Computed values

compound	symmetry	method	result
orthorhombic UCuCsTe3	Cmcm, No. 63	r2SCAN+rVV10	bulk/shear modulus ratio 1.66; speed of longitudinal sound waves 2.66 km/s; sound velocity vT (shear mode) 1.54 km/s; Debye sound velocity vD 1.71 km/s; characteristic Debye temperature Θ 156 K; minimum lattice thermal conductivity κ_min 0.30 W/m-K
tetragonal GaZn2Nb	P4/mmm, No. 123	r²SCAN	average QTAIM atomic volume of Nb 15.5 Å^3; average QTAIM atomic volume of Zn 14.2 Å^3; average QTAIM atomic volume of Ga 16.0 Å^3
HfMoGe	Pnma	r²SCAN	bulk modulus 188 GPa
MnNi2PtN	P4/mmm	r²SCAN	magnitude of the Mn spin magnetic moment with spin-orbit coupling 3.21 μB; net μ_spin (SOC) 0.16 μB per formula unit
orthorhombic AgCo2Y6	Immm, No. 71	r²SCAN	number of electrons in occupied 4d states per Y atom 2.1; band center ε_4d − EF of occupied Y states -1.37 eV; number of electrons in occupied 3d states per Co atom 7.9; band center ε_3d − EF of occupied Co states -1.78 eV; number of electrons in occupied 4d states per Ag atom 9.7; band center ε_4d − EF of occupied Ag states -5.04 eV
Sr4La2Sb3O2	I4/mmm	r2SCAN+rVV10	N(EF) including spin-orbit coupling 0.37 per eV per atom
MgHgS2	Cm	r²SCAN	formation energy relative to the convex hull 36 meV/atom; atomization energy per atom 2.94 eV atom⁻¹; mass per unit volume 4.94 g cm⁻³; formation energy per atom including spin-orbit coupling -0.930 eV atom⁻¹
triclinic RuRb3F6	P-1, No. 2	HSE06	computed smallest direct gap 2.74 eV